First-principles data

Compound	Case	Functional	Remark	Result
amorphous InGaZnO4 with 6.9 OH per nm²	etch step *Zn + *OH + HF(g) + H2O(g) → *Zn-F + H2O(g) + H2O(g) (HF turning OH into H2O, with H2O as the proton's relay, with its F going to Zn), 1.16 nm² cell	rev-vdW-DF2//r2SCAN+rVV10	not checked against measurements; a better way to the gas may need less; one patch of a glass that a learned potential made; the surface is metastable, as it has a lower form	energy change on desorption of both gaseous products 2.22 eV
OH-covered m-ZrO$_{2}$(-111) with 4.5 nm⁻² bridge-bonded OH	etch step *Zr + *OH + HCl(g) + H2O(g) → *Zr-Cl + H2O(g) + H2O(g) (HCl turning OH into H2O, with H2O as the proton's relay), in-plane supercell area: 1.33 nm2	HSE06-D3(BJ)//r2SCAN+rVV10	not checked against measurements; a better way to the gas may need less	energy change on desorption of both gaseous products 2.24 eV
aminated m-HfO$_{2}$(001) (3.8 bridging NH$_{2}$/nm², 3.8 bridging OH/nm²)	etch step *Hf + *NH2 + HCl(g) + H2O(g) → *Hf-Cl + H2O(g) + NH3(g) (HCl turning NH2 into NH3, with H2O as the proton's relay), in-plane supercell area: 1.06 nm2	r2SCAN+rVV10	not checked against measurements; a better way to the gas may need less; the surface is metastable, as it has a lower form	energy change on desorption of both gaseous products 1.65 eV
AlN(0001), with NH2 on three in four of the top Al atoms and NH3 on the rest	etch step *Al + *NH2 + HF(g) + H2O(g) → *Al-F + H2O(g) + NH3(g) (HF turning NH2 into NH3, with H2O as the proton's relay), 1.00 nm² cell	HSE06-D3(BJ)//r2SCAN+rVV10	not checked against measurements; includes a rearrangement after desorption; the polar slab has an unscreened field	ΔE for desorbing both volatile reaction products -1.90 eV